According to PBEsol (partly with r²SCAN force constants) + T-matrix and Boltzmann transport, a fluorine interstitial defect in alpha-Al$_2$O$_3$ (charge +1, no free-carrier scattering, 1e20 defects/cm³, averaged over directions) (remark: the same calculation in r2SCAN missed its lab check on dopants that give free carriers; the defect's scattering is probably a little low; may not be converged in the phonon mesh) has a suppression of the phonon thermal conductivity at 300 K of 24 % and an excess thermal resistivity at 300 K of 8.5 m K/kW.
According to hybrid DFT (HSE06), a substitutional lanthanum impurity at the zirconium site complexed with a substitutional aluminum impurity at the zirconium site in ZrHfO$_4$ [Pc] (polar orthorhombic phase, Hf and Zr in alternate (001) planes, charge -1, spin 1/2, about C1 symmetry, nucleus: Hf with 7 O at 2.05 to 2.21 Å, 2.21 Å from the atom with the most spin) (remark: this charge is never the stable one; the isotropic part lacks core polarization) has a ¹⁷⁷Hf principal hyperfine coupling constant (smallest in magnitude) of -22.3 MHz, an intermediate-magnitude principal value of the ¹⁷⁷Hf hyperfine tensor of -23.0 MHz and a largest-magnitude principal value of the ¹⁷⁷Hf hyperfine tensor of -24.7 MHz.
At the PBEsol on HSE06 geometries level, a substitutional zirconium impurity at the aluminum site complexed with a substitutional titanium impurity at the aluminum site in wurtzite AlN [P6$_3$mc] (charge -1, spin 1/2, about Cs symmetry, nucleus: Al with 4 N at 1.80 to 1.91 Å, 3.19 Å from the atom with the most spin, mean of 2 alike) (remark: the ground state is unsure) shows a ²⁷Al nuclear quadrupole coupling constant (NQCC) of -4.49 MHz and a net spin within the atom's Voronoi cell of 0.008 electrons.
According to optB88-vdW//rev-vdW-DF2, the reaction Al(CH3CH(CH2)CH3)2(acac)* → Al(CH3CH(CH2)CH3)2* + acac* on Al-terminated NiAl(100) (acac: acetylacetonate) (remark: this method puts whole depositions too far uphill) has an energy of reaction with all species adsorbed separately of 0.21 eV.